Calculated properties

Formula, System, Functional, Remark, ¹¹⁵In quadrupolar coupling constant C_Q [MHz]
"a-InGaZnO4 (low density, 4.75 g/cc)", "In atom (bonded to 5 O; 3.15 Å from the defect) at interstitial H (charge -1; as a hydroxyl; nearest metals Ga at 2.5 Å, Zn at 2.7 Å, In at 2.8 Å, In at 3.1 Å and In at 3.1 Å)", HSE06 on r²SCAN geometries, "such values missed their lab check, which had only other elements; a learned potential made the glass; metals trap two of the electrons, and in HSE06 such forms are almost never as stable as charge +1; includes a lasting rearrangement of the glass", 318